the Σ43 (335)[1-10] symmetric tilt grain boundary in fcc Cu, pulled along its normal at 0 K with the lateral lattice held, 44-site bicrystal 2.5 Å across at its narrowest with boundaries 12 Å apart, 450 eV cutoff, strain counted from the clean bicrystal's length, tension positive; PBEsol (remark: the cell's two boundaries interact; not fully relaxed); stress along the loading direction at 18% strain: 12.2 GPa